DFT results

bimolecular gas-phase exchange RuHCl(CO)₃ + SiH₄ → RuH₂(CO)₃ + SiH₃Cl; ωB97X-D3(BJ); S(TS) − S(separated reactants) at 298 K and 1 bar on the singlet spin surface: -156.8 J/(mol K); vibrational zero-point component of Δ‡H on the singlet PES referenced to the separated reactants: 7.6 kJ mol⁻¹
the gas-phase protolysis ZrClI3 + HI → ZrI4 + HCl; ωB97X-D3(BJ); S(TS) − S(separated reactants) at 298 K and 1 bar on the singlet spin surface: -146.8 J/(mol K); vibrational zero-point component of Δ‡H on the singlet PES referenced to the separated reactants: -3.2 kJ mol⁻¹
the gas-phase ligand exchange PtH(MeCp)(CH3)2 + BH3 → PtH2(MeCp)(CH3) + BH2CH3; ωB97X-D3(BJ); S(TS) − S(separated reactants) at 298 K and 1 bar on the singlet spin surface: -146.8 J/(mol K); vibrational zero-point component of Δ‡H on the singlet PES referenced to the separated reactants: 8.8 kJ mol⁻¹
gas-phase abstraction Rh(MeCp)(chd) + H → Rh(cyclo[CH2CHCHCHCHCH])(MeCp) + H2, chd: 1,3-cyclohexadiene; ωB97X-D3(BJ); ΔS‡ (298 K, 1 bar, doublet path, vs. separated reactants): -96.3 J/(mol K); ΔZPVE from the separated reactants to the doublet TS: -6.6 kJ mol⁻¹
gas-phase proton-transfer reaction Nb(NH₂)F₄ + NH₃ → Nb(NH₂)₂F₃ + HF; ωB97X-D3(BJ); S(TS) − S(separated reactants) at 298 K and 1 bar on the singlet spin surface: -143.0 J/(mol K); vibrational zero-point component of Δ‡H on the singlet PES referenced to the separated reactants: 3.1 kJ mol⁻¹
gas-phase OA reaction Rh(hfac)(CO) + CH₃OH ⟶ RhH(CH₃O)(hfac)(CO), hfac: hexafluoroacetylacetonate; ωB97X-D3(BJ); S(TS) − S(separated reactants) at 298 K and 1 bar on the singlet spin surface: -174.2 J/(mol K); vibrational zero-point component of Δ‡H on the singlet PES referenced to the separated reactants: -4.6 kJ mol⁻¹
gas-phase insertion Ti(N(CH3)2)2Cl2 + SiF2 → Ti(N(CH3)2)2(SiClF2)Cl; ωB97X-D3(BJ); S(TS) − S(separated reactants) at 298 K and 1 bar on the singlet spin surface: -180.7 J/(mol K); vibrational zero-point component of Δ‡H on the singlet PES referenced to the separated reactants: 3.8 kJ mol⁻¹
gas-phase reaction Si(CH3)3(OCH3) + SiCl(OSiH3)3 → SiCl(CH3)3 + Si(OCH3)(OSiH3)3, second reactant: a molecular model of a chloride; surface modeled: silica; ωB97X-D3(BJ); S(TS) − S(separated reactants) at 298 K and 1 bar on the singlet spin surface: -218.3 J/(mol K); vibrational zero-point component of Δ‡H on the singlet PES referenced to the separated reactants: 8.5 kJ mol⁻¹
gas-phase oxygen transfer Rh(acac)(cod) + N2O → RhO(acac)(cod) + N2, acac: acetylacetonate, cod: 1,5-cyclooctadiene; ωB97X-D3(BJ); ΔS‡ for the triplet channel referenced to the isolated reactants (T = 298 K, p = 1 bar): -133.3 J/(mol K); ZPE(TS) − ZPE(separated reactants) for the triplet channel: -6.7 kJ mol⁻¹
gas-phase ligand exchange NiH(tmeda)Cl + BH3 → NiH2(tmeda) + BH2Cl, tmeda: tetramethylethylenediamine; ωB97X-D3(BJ) (remark: a ground state's spin is unsure); S(TS) − S(separated reactants) at 298 K and 1 bar on the singlet spin surface: -163.9 J/(mol K); vibrational zero-point component of Δ‡H on the singlet PES referenced to the separated reactants: 10.8 kJ mol⁻¹
the gas-phase protolysis MgCp2 + HI → MgCpI + CpH; ωB97X-D3(BJ); S(TS) − S(separated reactants) at 298 K and 1 bar on the singlet spin surface: -128.9 J/(mol K); vibrational zero-point component of Δ‡H on the singlet PES referenced to the separated reactants: -1.1 kJ mol⁻¹
the gas-phase abstraction Ta(CH3)3Cl2 + Cl → Ta(CH2)(CH3)2Cl2 + HCl; ωB97X-D3(BJ); ΔS‡ (298 K, 1 bar, doublet path, vs. separated reactants): -116.1 J/(mol K); ΔZPVE from the separated reactants to the doublet TS: -16.5 kJ mol⁻¹
the gas-phase ligand exchange MoCp2Cl2 + BH3 → MoHCp2Cl + BH2Cl; ωB97X-D3(BJ); S(TS) − S(separated reactants) at 298 K and 1 bar on the singlet spin surface: -152.6 J/(mol K); vibrational zero-point component of Δ‡H on the singlet PES referenced to the separated reactants: 9.6 kJ mol⁻¹
the gas-phase ligand exchange Sc(N(CH3)2)3 + Si2H6 → ScH(N(CH3)2)2 + CH3N(CH3)SiH2SiH3; ωB97X-D3(BJ); S(TS) − S(separated reactants) at 298 K and 1 bar on the singlet spin surface: -169.3 J/(mol K); vibrational zero-point component of Δ‡H on the singlet PES referenced to the separated reactants: 7.3 kJ mol⁻¹
gas-phase proton-transfer ligand exchange between MoO₂I₂ and HN(CH₃)₂ forming MoO₂(N(CH₃)₂)I + HI; ωB97X-D3(BJ); S(TS) − S(separated reactants) at 298 K and 1 bar on the singlet spin surface: -161.4 J/(mol K); vibrational zero-point component of Δ‡H on the singlet PES referenced to the separated reactants: -11.1 kJ mol⁻¹
the gas-phase protolysis AlCl2F + HCl → AlCl3 + HF; ωB97X-D3(BJ); S(TS) − S(separated reactants) at 298 K and 1 bar on the singlet spin surface: -145.3 J/(mol K); vibrational zero-point component of Δ‡H on the singlet PES referenced to the separated reactants: 1.1 kJ mol⁻¹
gas-phase proton-transfer reaction SiH₃N(CH₃)₂ + H₂O₂ → SiH₃OOH + HN(CH₃)₂; ωB97X-D3(BJ); S(TS) − S(separated reactants) at 298 K and 1 bar on the singlet spin surface: -165.9 J/(mol K); vibrational zero-point component of Δ‡H on the singlet PES referenced to the separated reactants: -1.0 kJ mol⁻¹
the gas-phase protolysis TaBr2I3 + HI → TaBrI4 + HBr; ωB97X-D3(BJ); S(TS) − S(separated reactants) at 298 K and 1 bar on the singlet spin surface: -148.0 J/(mol K); vibrational zero-point component of Δ‡H on the singlet PES referenced to the separated reactants: -3.5 kJ mol⁻¹